Crystal & System & Functional & Remark & C 1s BE (vs. E$_{vac}$ of the adsorbate-free surface, one-point calibration to experiment) [eV] \\
\hline
α-cristobalite SiO$_2$(101) with 4.9 Q³ silanols/nm² & C atom (in a molecule with no bond to the surface; bonded to H, O and C) of intact adsorbed benzaldehyde, surface coverage 0.61 nm⁻² & r2SCAN ΔSCF on r2SCAN+rVV10 geometries & its lab check passed, but had no case like this; less sure, as electrons probably drifted into a level that the hole pulls down & 293.27 \\